Computed values

RPBE predicts that orthorhombic B4Co2Mo (Immm, #71) (remark: not checked against measurements) has an electron-phonon coupling constant λ of 0.175, a transport electron-phonon coupling constant λ_tr (along a) of 0.166, a transport electron-phonon coupling constant λ_tr (along b) of 0.205, a transport electron-phonon coupling constant λ_tr (along c) of 0.174 and a logarithmic average phonon energy ω_log of 33.2 meV.
r²SCAN predicts that orthorhombic Ir3Li (Imm2, #44) (remark: not checked against measurements) has an electron-phonon coupling constant λ of 0.457, a transport electron-phonon coupling constant λ_tr (along a) of 0.507, a transport electron-phonon coupling constant λ_tr (along b) of 0.473, a transport electron-phonon coupling constant λ_tr (along c) of 0.494 and a logarithmic average phonon energy ω_log of 15.8 meV.
r²SCAN predicts that orthorhombic B6Nb5 (Cmmm, #65) (with the a axis shorter than b) (remark: not checked against measurements) has an electron-phonon coupling constant λ of 0.331, a transport electron-phonon coupling constant λ_tr (along a) of 0.327, a transport electron-phonon coupling constant λ_tr (along b) of 0.342, a transport electron-phonon coupling constant λ_tr (along c) of 0.342 and a logarithmic average phonon energy ω_log of 36.0 meV.